Relaxed structures from a DFT study of the reaction NbF5* → NbF4* + F* on Si-terminated NbSi2(10-12) precovered with 13.7 F per nm²

They can include metastable forms and reference structures, such as a clean host or a free molecule. Learned potentials proposed many of the starting structures, and made any amorphous part.

A slab (F21Nb27Si60), relaxed in rev-vdW-DF2 with the first 45 atoms held:
108
Lattice="14.3393 0 0 -4.658 10.7008 0 0 0 25" pbc="T T F"
Si 10.837 1.617 6
Si 6.56 2.243 6.037
Si -0.275 5.184 6
Si 9.787 5.81 6.037
Si 2.952 8.751 6
Si -1.325 9.377 6.037
Si 13.782 0.504 6.487
Si 2.67 4.071 6.487
Si 5.897 7.638 6.487
Nb 8.364 0.541 6.881
Si 4.105 1.081 6.863
Nb 11.592 4.108 6.881
Si 7.332 4.648 6.863
Nb 0.479 7.674 6.881
Si 10.559 8.215 6.863
Nb 0.284 2.986 7.313
Nb 3.511 6.553 7.313
Nb 6.738 10.12 7.313
Nb 1.702 0.082 7.744
Nb 4.929 3.648 7.744
Nb 8.156 7.215 7.744
Si 9.119 3.031 7.763
Si -1.993 6.598 7.763
Si 1.234 10.165 7.763
Si 12.238 1.901 8.138
Si 1.126 5.468 8.138
Si 4.353 9.035 8.138
Si 6.803 2.023 8.588
Si 2.526 2.649 8.626
Si 10.03 5.59 8.588
Si 5.753 6.216 8.626
Si -1.082 9.157 8.588
Si 8.981 9.783 8.626
Si 9.748 0.911 9.076
Si -1.364 4.478 9.076
Si 1.863 8.045 9.076
Nb 4.331 0.947 9.47
Si 0.071 1.487 9.451
Nb 7.558 4.514 9.47
Si 3.298 5.054 9.451
Nb 10.785 8.081 9.47
Si 6.525 8.621 9.451
Nb 10.589 3.393 9.901
Nb -0.523 6.96 9.901
Nb 2.704 10.526 9.901
Nb 11.984 0.485 10.259
Si 5.07 3.403 10.297
Nb 0.88 4.058 10.389
Si 8.374 7.022 10.389
Nb 4.108 7.621 10.414
Si -2.804 10.545 10.401
Si 8.221 2.273 10.724
Si 11.463 5.861 10.704
Si 0.36 9.449 10.746
Si 6.133 6.01 10.989
Si 2.75 2.35 11.117
Si 1.67 6.489 11.093
Si 12.86 3.022 11.246
Si 9.231 9.563 11.236
Si 4.939 10.169 11.301
Si -2.097 8.437 11.631
Si 5.746 1.373 11.686
Si 8.959 4.909 11.663
Nb 3.584 4.843 11.963
Si 10.379 1.867 12.101
Si -0.793 5.514 12.062
Si 2.459 9.261 12.106
Nb 0.268 1.337 12.174
Nb 6.771 8.479 12.21
Nb 6.498 3.822 12.348
Nb 9.954 7.303 12.444
Nb 3.48 0.236 12.481
Si 12.299 0.196 12.759
Nb 11.215 4.366 12.79
Nb 7.98 0.907 12.914
Nb 0.136 8.071 12.897
Si 5.172 6.548 13.006
Si 1.483 3.641 13.058
Si 2.665 7.139 13.092
Si 3.918 2.698 13.404
Si 8.638 3.466 13.817
Si -2.174 6.678 13.795
F 10.153 8.827 14.102
Si 7.511 7.249 14.223
Si -3.89 10.503 14.175
F 0.909 4.571 14.294
Si -0.836 2.203 14.448
F 12.561 3.606 14.35
Si 5.579 9.258 14.433
F 4.492 10.536 14.436
F 7.346 4.298 14.539
F 9.02 6.606 14.485
F -2.261 10.314 14.48
F 9.9 4.18 14.646
F -1.221 7.848 14.61
Si 0.385 10.674 14.577
F 6.55 0.694 14.676
F 8.591 2.155 14.826
F 0.943 9.094 14.817
F 4.356 2.912 14.969
F 12.292 1.337 15.114
F 4.52 8.214 15.113
F -2.43 5.907 15.207
F 0.038 2.581 15.732
F 6.915 6.863 15.654
F 6.464 9.688 15.699
F -4.419 10.627 15.684
F 4.495 0.262 16.045
